DFT results

SrCaRuH6 (space group F-43m) | HSE06 | formation enthalpy -0.71 eV/atom
Bi2PS2 (space group C2/m) | LDA | theoretical E_g^dir 0.191 eV
Zr2Au4Ag3 (space group C2/m) | r2SCAN | theoretical band-gap energy 0.00 eV
epsilon-FeSi (space group P213), -4.5% biaxial strain in the (110) plane | PET-MAD-S 1.6 (machine-learned potential) | volume per atom 10.1 A^3/atom
ScAg3 (space group P4/nmm) | MS-B86bl | theoretical band-gap energy 0.00 eV
Ba2MnP2O8 (space group C2/m), +0.8% biaxial strain in the (001) plane | HISS | hole effective mass (harmonic mean over directions) 1.726 m_e | maximum local spin moment 4.386 μ_B | strain energy E_s 0.983 meV per atom | average in-plane stress (tensile positive) 1.185 GPa
C28H14Cl2N4 (space group P-1), under biaxial strain of +1.5% in the (001) plane | PBEsol+D3 (remark: doubtful: the gap is so narrow that the bands may be crossed or inverted) | theoretical E_g^dir 0.144 eV
C4S6 (space group P2_1/c) | LDA | conduction-band effective mass 1.22 m_e